{"compound": "NiAs-type BaO", "space_group": "P63/mmc", "method": "HSE06", "V/N [Å^3/atom]": 20.4}
{"compound": "AlZnAsS", "space_group": "No. 31", "method": "r2SCAN+rVV10", "crystal density [g/cm^3]": 3.95, "signed distance to the hull of all other phases (positive above) [meV/atom]": 0, "E_coh [eV per atom]": 3.68}
{"compound": "Zn₂CdTe₃", "space_group": "No. 9", "system": "(010) surface plane", "method": "r2SCAN", "surface energy σ [J/m2]": 0.29}
{"compound": "RuGa₁₅Zn₈O₃₂", "space_group": "No. 166", "method": "r2SCANh", "crystal density [g/cm^3]": 6.29, "signed distance to the hull of all other phases (positive above) [meV/atom]": 6}
{"compound": "AlNi₃GdB", "space_group": "No. 191", "system": "(202̄1) surface plane", "method": "r2SCAN", "surface energy σ [J/m2]": 1.88}
{"compound": "D03 AlFe₃", "system": "(110) surface plane", "method": "r2SCAN", "work function Φ [eV]": 4.75}
{"compound": "Cd₃MgTe₄", "space_group": "No. 215", "method": "G₀W₀@r2SCAN (with r2SCAN's spin-orbit coupling added)", "calculated G0W0+SOC direct band gap [eV]": 2.06, "calculated energy of the minimum direct gap above Eg in G₀W₀ with SO coupling [eV]": 0.00}
{"compound": "RbW31", "space_group": "Fm-3m", "system": "no spin", "method": "r2SCAN", "V/N [Å^3/atom]": 16.1}
{"compound": "BaGdCl5", "space_group": "C2/c", "system": "(111) surface", "method": "r2SCAN+rVV10", "remark": "about 1.2 eV less on a face of like energy", "electron affinity χ from a semilocal functional [eV]": 4.21, "ionization potential (semilocal DFT) [eV]": 7.59}
{"compound": "SnHgAg₂Te₂Se₂", "space_group": "No. 5", "system": "neutral point defect Vac_Hg, Hg-rich regime", "method": "r2SCAN+rVV10", "ΔEf [eV]": 1.19}
{"compound": "Sn₇MgBa₈O₁₆", "space_group": "No. 8", "method": "r2SCANh", "calculated bandgap [eV]": 1.99}
{"compound": "Ga₈CoSc₂", "space_group": "No. 123", "system": "(101) surface plane, non-spin-polarized", "method": "r2SCAN", "work function Φ [eV]": 4.08}